With SevenNet-0 (machine-learned potential), we obtain for Ti$_2$NbN$_3$ [P$\bar{3}$m1, #164] (+1.2% biaxial strain in the (0001) plane) an energy relative to the unstrained structure of 2.654 meV per atom and a mean in-plane normal stress in the tension-positive convention of 3.391 GPa.
With LDA (VWN), we obtain for PtNi$_2$ [I4/mmm, #139] a net spin moment of 0.53 μB per atom.
Calculations on Nd5CoBi9 [P4/n] with DFT (PBE) yield a cell volume per atom of 31.2 Å³ per atom.
Calculations on ordered W$_{0.5}$Mo$_{0.5}$SSe [P$\bar{6}$m2, #187] (+1.5% uniaxial strain along [1-100]) with DFT (LDA) (remark: doubtful) yield an average electron effective mass of 0.52 m_e.
Calculations on WPBr [P$\bar{6}$m2, #187] with DFT (LDA) (remark: doubtful: it includes the strain energy of another functional's geometry) yield a heat of formation of -0.01 eV/atom.
Calculations on hexagonal iron telluride [P6$_3$/mmc, #194] with SCAN yield a near-Fermi-level density of states (DOS, window half-width ≈ 0.2 eV) of 0.806 states/eV per atom, an average v$_F$ of 3.343 10⁵ m/s, a spin polarisation of the electronic states near the Fermi level of -32.72 % and a highest spin moment of any atom of 2.148 μB. In experiments on FeTe (P4/nmm), the ordered moment is 2.3 μB (for Fe, approximate).
With DFT (PBEsol), we obtain for ZrGeSi2O8 [I-4] a unit-cell parameter a of 4.581 angstrom, a c-axis length of 10.75 angstrom, a D$_{calc}$ of 5.122 g/cm^3, an average distance from each atom to its closest neighbor of 1.722 angstrom, a shortest Ge–neighbor distance in the first coordination shell of 1.920 angstrom and a longest Ge bond length in the first coordination shell of 1.920 angstrom.
Calculations on Si3GeSn2 [Imm2] (+1.5% biaxial strain in the (001) plane, other dimensions held) with GLLB-SC yield a theoretical energy gap of 0.44 eV.
With revPBE, we obtain for Fe2Co3Pt [Cmmm] a net spin moment of 1.83 μB per atom.
Calculations on Ru$_2$Co$_4$NiPt [P2/m, #10] (+3% biaxial strain in the (010) plane, other dimensions held) with MACE-MPA-0 (machine-learned potential) yield an energy relative to the unstrained structure of 32.13 meV per atom and a mean in-plane normal stress in the tension-positive convention of 12.72 GPa.
Calculations on VW$_3$ [Cmmm, #65] (+2.4% biaxial strain in the (010) plane, other dimensions held) with AM05 yield a near-Fermi-level density of states (DOS, window half-width ≈ 0.2 eV) of 0.509 states/eV per atom, an average v$_F$ of 5.613 10⁵ m/s, an energy relative to the unstrained structure of 33.93 meV per atom and a mean in-plane normal stress in the tension-positive convention of 14.16 GPa.
With GLLB-SC, we obtain for Sn3GeSi2N8 [Pm] (+1.5% uniaxial strain along [010]) a theoretical min. direct gap of 2.439 eV.